DFT results

We ran rev-vdW-DF2 on H2 adsorbed on Ru(0001) precovered with 1.3 dmbd per nm² (1.59 nm² cell, dmbd: 2,3-dimethylbutadiene) and found that its d(H_ads–Ru_surf), shortest is 1.72 Å and its intra-adsorbate H–H bond length is 0.95 Å.